Q: What does ωB97M-V/SMD//B3LYP-D4 give for the second transition state in the aqueous cleavage of the Ti-N bond of Ti(OOH)(OH)2-NHTi(OH)3 (a cluster model of titanium nitride in peroxide) by HF (3 further explicit waters, etchant at 1 mol/L, a path on which the metal first binds the new group; at this point: Ti-N breaks)?
A: The Wiberg bond index (WBI) for the Ti-N bond to the departing group is 0.06, the q_IAO(central Ti) is 1.51 e and the IAO charge q(N) of the leaving atom is -0.90 e.

Q: What does ωB97M-V/SMD//B3LYP-D4 give for the intermediate in the aqueous cleavage of the Ti-N bond of Ti(OH)3-NHTi(OH)3 (a cluster model of the oxidised surface of a nitride of Ti) by HCl (3 further explicit waters, etchant at 1 mol/L, its parts already together, a path on which the metal first binds the new group; at this point: with the bond whole and a new group other than water on the metal)?
A: The Wiberg bond index (WBI) for the Ti-N bond to the departing group is 0.47, the q_IAO(central Ti) is 1.33 e, the IAO charge q(N) of the leaving atom is -0.95 e and the Ti–Cl Wiberg index for the newly created bond is 0.67.

Task: estimate the ωB97M-V/SMD//B3LYP-D4 result for the second intermediate in the aqueous cleavage of the Ti-N bond of Ti(OH)3-NHTi(OH)3 (a cluster model of the oxidised surface of a nitride of Ti) by H2O2 (keeping its O-O bond) (3 further explicit waters, etchant at 1 mol/L, a path on which the metal first binds the new group; at this point: with the bond whole and a new group other than water on the metal).
Answer: Wiberg bond index (WBI) for the Ti-N bond to the departing group 0.54, q_IAO(central Ti) 1.50 e and IAO charge q(N) of the leaving atom -0.94 e

Q: What does ωB97M-V/SMD//B3LYP-D4 give for the intermediate in the aqueous cleavage of the Ti-N bond of Ti(NH2)3-NHTi(NH2)3 (a cluster model of a nitrogen-rich nitride of Ti) by HF (3 further explicit waters, etchant at 1 mol/L, a path on which the metal first binds the new group; at this point: with the bond whole and a new group other than water on the metal)?
A: The Wiberg bond index (WBI) for the Ti-N bond to the departing group is 0.45, the q_IAO(central Ti) is 1.34 e and the IAO charge q(N) of the leaving atom is -0.93 e.

Task: estimate the ωB97M-V/SMD//B3LYP-D4 result for the first intermediate in the aqueous cleavage of the Ti-N bond of Ti(OH)3-NHTi(OH)3 (a cluster model of the oxidised surface of a nitride of Ti) by HF2⁻ with NH4⁺ (3 further explicit waters, etchant at 1 mol/L, its parts already together, a path on which the metal first binds the new group; at this point: with the bond whole and a new group other than water on the metal).
Answer: Wiberg bond index (WBI) for the Ti-N bond to the departing group 0.39, q_IAO(central Ti) 1.50 e, IAO charge q(N) of the leaving atom -0.96 e and Ti–F Wiberg index for the newly created bond 0.71

Task: estimate the ωB97M-V/SMD//B3LYP-D4 result for the intermediate in the aqueous cleavage of the Ti-N bond of Ti(OH)3-NH2 (a cluster model of the oxidised surface of a nitride of Ti) by HF (3 further explicit waters, etchant at 1 mol/L, a path on which the metal first binds the new group; at this point: with the bond whole and a new group other than water on the metal).
Answer: Wiberg bond index (WBI) for the Ti-N bond to the departing group 0.39, q_IAO(central Ti) 1.46 e, IAO charge q(N) of the leaving atom -0.78 e and Ti–F Wiberg index for the newly created bond 0.63

Task: estimate the ωB97M-V/SMD//B3LYP-D4 result for the first transition state in the aqueous cleavage of the Ti-N bond of Ti(OH)3-NHTi(OH)3 (a cluster model of the oxidised surface of a nitride of Ti) by HBr (3 further explicit waters, etchant at 1 mol/L, its parts already together, a path on which the metal first binds the new group; at this point: Ti-Br forms) (remark: the vibrations don't confirm a saddle).
Answer: Wiberg bond index (WBI) for the Ti-N bond to the departing group 0.63, q_IAO(central Ti) 1.53 e, IAO charge q(N) of the leaving atom -0.92 e and Wiberg bond index of the forming Ti–Br bond 0.05

Q: What does ωB97M-V/SMD//B3LYP-D4 give for the first transition state in the aqueous cleavage of the Ti-N bond of Ti(OOH)(OH)2-NHTi(OH)3 (a cluster model of titanium nitride in peroxide) by H2O2 (keeping its O-O bond) (3 further explicit waters, etchant at 1 mol/L, a path on which the metal first binds the new group; at this point: Ti-O forms)?
A: The Wiberg bond index (WBI) for the Ti-N bond to the departing group is 0.54, the q_IAO(central Ti) is 1.48 e, the IAO charge q(N) of the leaving atom is -0.95 e and the Wiberg bond index of the forming Ti–O bond is 0.04.

Q: What does ωB97M-V/SMD//B3LYP-D4 give for the transition state in the aqueous cleavage of the Ti-N bond of Ti(OH)3-NHTi(OH)3 (a cluster model of the oxidised surface of a nitride of Ti) by acid hydrolysis with H3O⁺ (3 further explicit waters, etchant at 1 mol/L, hydrolysis; at this point: Ti-N breaks)?
A: The Wiberg bond index (WBI) for the Ti-N bond to the departing group is 0.04, the q_IAO(central Ti) is 1.41 e and the IAO charge q(N) of the leaving atom is -0.88 e.

Task: estimate the ωB97M-V/SMD//B3LYP-D4 result for the first intermediate in the aqueous cleavage of the Ti-N bond of Ti(OH)3-NH2 (a cluster model of the oxidised surface of a nitride of Ti) by HCl (3 further explicit waters, etchant at 1 mol/L, its parts already together, a path on which the metal first binds the new group; at this point: with the bond whole and a new group other than water on the metal).
Answer: Wiberg bond index (WBI) for the Ti-N bond to the departing group 0.92, q_IAO(central Ti) 1.31 e, IAO charge q(N) of the leaving atom -0.92 e and Ti–Cl Wiberg index for the newly created bond 0.64

Task: estimate the ωB97M-V/SMD//B3LYP-D4 result for the first transition state in the aqueous cleavage of the Ti-N bond of Ti(OH)3-NHTi(OH)3 (a cluster model of the oxidised surface of a nitride of Ti) by HF2⁻ with NH4⁺ (3 further explicit waters, etchant at 1 mol/L, its parts already together, a path on which the metal first binds the new group; at this point: Ti-F forms and H transfer).
Answer: Wiberg bond index (WBI) for the Ti-N bond to the departing group 0.46, q_IAO(central Ti) 1.40 e, IAO charge q(N) of the leaving atom -0.94 e and Wiberg bond index of the forming Ti–F bond 0.30

Task: estimate the ωB97M-V/SMD//B3LYP-D4 result for the third transition state in the aqueous cleavage of the Ti-N bond of Ti(OH)3-NHTi(OH)3 (a cluster model of the oxidised surface of a nitride of Ti) by HO2⁻ (keeping its O-O bond) (3 further explicit waters, etchant at 1 mol/L, a path on which the metal first binds the new group; at this point: Ti-N breaks).
Answer: Wiberg bond index (WBI) for the Ti-N bond to the departing group 0.07, q_IAO(central Ti) 1.46 e and IAO charge q(N) of the leaving atom -0.97 e

Q: What does ωB97M-V/SMD//B3LYP-D4 give for the fourth transition state in the aqueous cleavage of the Ti-N bond of Ti(OH)3-NH2 (a cluster model of the oxidised surface of a nitride of Ti) by H2O2 (keeping its O-O bond) (3 further explicit waters, etchant at 1 mol/L, a path on which the metal first binds the new group; at this point: Ti-N breaks)?
A: The Wiberg bond index (WBI) for the Ti-N bond to the departing group is 0.06, the q_IAO(central Ti) is 1.49 e and the IAO charge q(N) of the leaving atom is -0.85 e.

Q: What does ωB97M-V/SMD//B3LYP-D4 give for the third transition state in the aqueous cleavage of the Ti-N bond of Ti(OOH)(OH)2-NHTi(OH)3 (a cluster model of titanium nitride in peroxide) by HF2⁻ (3 further explicit waters, etchant at 1 mol/L, a path on which the metal first binds the new group; at this point: Ti-N breaks)?
A: The Wiberg bond index (WBI) for the Ti-N bond to the departing group is 0.04, the q_IAO(central Ti) is 1.47 e and the IAO charge q(N) of the leaving atom is -0.89 e.